Computed values

Calculations on the reaction Co(NO)* → Co* + NO* on Co/Si-terminated CoSi(100) precovered with 15.4 Si per nm² (1.17 nm² cell) with harmonic transition-state theory on optB88-vdW//rev-vdW-DF2 (remark: the same calculation in rev-vdW-DF2 missed its lab check on clean surfaces' barriers; the surface itself rearranges; the program warned about an electronic state; the layer rearranges into a higher form than its reference, and a lower one may exist) yield a log10 of the rate constant of the forward reaction in s⁻¹ at 200 °C of 4.2, a log10 of the rate constant of the forward reaction in s⁻¹ at 300 °C of 5.8 and a log10 of the rate constant of the forward reaction in s⁻¹ at 400 °C of 6.9.
With r2SCAN+rVV10, we obtain for a free-standing (010)-cut slab of Pbca TiO2 (brookite) containing 2 layers of metal atoms (pristine surface, indexed using lattice parameters 9.2, 5.4 and 5.1 Å) (remark: not checked against measurements; these methods wrongly put other TiO2 phases below rutile) a ΔE_bulk of the parent crystal vs. rutile (P42/mnm) of -15.8 meV per cation.
Calculations on the vacancy–aluminum complex (Vac_Zn–Al_Ga) in indium gallium zinc oxide (InGaZnO4) [P2/m, No. 10] (Ga and Zn ordered in rows, charge -1, spin 1/2, about C1 symmetry, nucleus: Ga with 4 O at 1.83 to 1.89 Å, 2.39 Å from the atom with the most spin) with r2SCAN on HSE06 geometries (remark: this charge is never the stable one; the isotropic part lacks core polarization; in a test radical the isotropic part was over 25% off the all-electron value) yield an A_iso(⁶⁹Ga) of -53.2 MHz and an anisotropic part (A∥ − a_iso)/2 of the ⁶⁹Ga hyperfine interaction of 0.96 MHz.
With r2SCAN+rVV10, we obtain for Hf(NO3)4 adsorbed on AlN(0001) with three NH2 and one NH3 per four surface Al atoms (in-plane cell area 1.00 nm²) (remark: not checked against measurements; the adsorbed molecule has a nearly broken bond; the polar slab has an unscreened field) a molecular adsorption energy, E(surface + molecule) − E(surface) − E(molecule) of -0.92 eV.
Calculations on an adatom of Na on free-standing monolayer 2H-MoTe2 with r2SCAN+rVV10 (remark: such values missed their lab check) yield a (0/+1) defect level above the top of the valence band of 0.86 eV, a donor ionization energy (0/+1) of 0.31 eV, a Fermi-level position of the +1/0 charge-state transition, with the vacuum level as zero of -4.21 eV, an acceptor ionization energy (−1/0) of 1.40 eV, a (−1/0) defect level below the bottom of the conduction band of -0.23 eV and a Fermi-level position of the 0/-1 charge-state transition, with the vacuum level as zero of -3.67 eV.
With ωB97M-V without VV10//ωB97X-D3(BJ), we obtain for gaseous ZnMe2(py) (name: dimethyl(pyridine)zinc) a total dipole moment of 5.38 D.
With r2SCAN on HSE06 geometries, we obtain for the nitrogen–boron complex (N_O–B_Si) in low quartz (silicon dioxide) (charge +1, spin 1/2, about C1 symmetry, nucleus: O with 2 Si at 1.59 to 1.62 Å, 3.57 Å from the atom with the most spin) an eQV_zz/h at the ¹⁷O nucleus of -5.05 MHz and a spin-up minus spin-down electron count in the atom's Voronoi cell of 0.019 electrons.
Calculations on Zn-Si co-doped wurtzite AlN with 16.7% Zn and 16.7% Si on the cation sites (stress-free, Al32Zn8Si8N48 SQS supercell, one configuration) with HSE06 on r2SCAN+rVV10 geometries (remark: this method missed its lab check) yield a calculated E_gap (counting any defect levels) of 3.97 eV.